{"formula": "Zn2SnO4 (P4122) with Ti on 12.5% of the Zn sites (3.1×10²¹ cm⁻³)", "case": "periodic array of neutral dopants, site beside 6 O, at the undoped r2SCAN lattice", "xc": "r2SCAN", "remark": "the same calculation in HSE06 missed its lab check", "relative change in optical effective mass due to spin-orbit coupling for the undoped host with rigid bands at the same electron density [%]": 0.0}
{"formula": "an extra O atom in amorphous Ni60Nb40", "case": "mean over cells, without zero-point energy", "xc": "r2SCAN", "remark": "not checked against measurements; an unconverged hop may be higher; a most stable site has a host atom moved to another place, and a lower one may have been missed; for H in metallic glasses such barriers are mostly above the measured ones; a learned potential made the glass", "diffusivity activation energy (Ea) [eV]": 1.69}